DFT results

According to GGA-PBEsol, Se substituting for P in Mo3P [I-42m] (25% Se) has a near-Fermi-level density of states (DOS, window half-width ≈ 0.4 eV) of 0.720 states/eV per atom. According to GGA-PBEsol, a neutral magnesium-on-silicon antisite in Mg2Si [P4/nmm] (24-atom cell) (remark: doubtful) has a near-Fermi-level density of states (DOS, window half-width ≈ 0.4 eV) of 0.338 states/eV per atom. At the HSE level, Fe6PdPt [P4/mmm] shows a near-Fermi-level density of states (DOS, window half-width ≈ 0.4 eV) of 0.420 states/eV per atom, an electron spin polarization in an energy window around EF of -62.64 % and a maximum local spin moment of 3.229 μB. According to r²SCAN, Cu4STe2 [P21/m] has a near-Fermi-level density of states (DOS, window half-width ≈ 0.4 eV) of 0.467 states/eV per atom. At the LDA level, CoGe4Hf2Ni [Pm] shows a near-Fermi-level density of states (DOS, window half-width ≈ 0.4 eV) of 0.450 states/eV per atom. At the r2SCAN+SOC level, substitutional arsenic on the phosphorus site in La8NP3S3 [R-3m] (1 in 6) shows a near-Fermi-level density of states (DOS, window half-width ≈ 0.4 eV) of 0.604 states/eV per atom. According to HSE, the neutral argon interstitial in Ba4LaO12Sn3 [Im-3m] (40-atom cell) has a near-Fermi-level density of states (DOS, window half-width ≈ 0.4 eV) of 0.457 states/eV per atom. According to vdW-DF-cx, substitutional iron on the rhodium site in AlPdRhZn [P4mm] (1 in 8) has a near-Fermi-level density of states (DOS, window half-width ≈ 0.4 eV) of 0.312 states/eV per atom. At the GGA-PBEsol level, BNb4Si [P4/mcc] shows a near-Fermi-level density of states (DOS, window half-width ≈ 0.4 eV) of 0.497 states/eV per atom, a polycrystalline shear modulus in the Voigt-Reuss-Hill approximation of 132.9 GPa, a Hill-averaged Young's modulus of 331.3 GPa, an elastic tensor component C11 of 378.8 GPa, an elastic tensor component C12 of 124.1 GPa and an elastic tensor component C13 of 151.8 GPa. According to r²SCAN, a neutral vacant palladium site (next to 10 Pd and 2 Zn) in Pd5Zn [P-62m] (36-atom cell) has a near-Fermi-level density of states (DOS, window half-width ≈ 0.4 eV) of 1.193 states/eV per atom. At the GGA-PBEsol level, substitutional arsenic on the nitrogen site in NOY2 [R-3m] (1 in 7) shows a near-Fermi-level density of states (DOS, window half-width ≈ 0.4 eV) of 0.257 states/eV per atom. At the HSE12 level, CuLi5Zn [C2] shows a near-Fermi-level density of states (DOS, window half-width ≈ 0.4 eV) of 0.305 states/eV per atom. At the r2SCAN+rVV10 level, substitutional gallium on the platinum site in Ir2Pt [I4/mmm] (1 in 9) shows a near-Fermi-level density of states (DOS, window half-width ≈ 0.4 eV) of 1.020 states/eV per atom. At the LDA level, InNi2Te [Pbcm] shows a near-Fermi-level density of states (DOS, window half-width ≈ 0.4 eV) of 0.602 states/eV per atom. According to r²SCAN, a neutral Co vacancy (next to 6 Co, 1 Ni and 5 Pd) in Co5Pd4Ni3 [Cm] (36-atom cell) has a near-Fermi-level density of states (DOS, window half-width ≈ 0.4 eV) of 0.959 states/eV per atom, an electron spin polarization in an energy window around EF of -72.13 %, a total magnetic moment per cell of 37.34 μB and a maximum local spin moment of 2.090 μB. At the HSE level, substitutional nickel on the copper site in BCCuY [P4/nmm] (1 in 8) shows a near-Fermi-level density of states (DOS, window half-width ≈ 0.4 eV) of 0.196 states/eV per atom.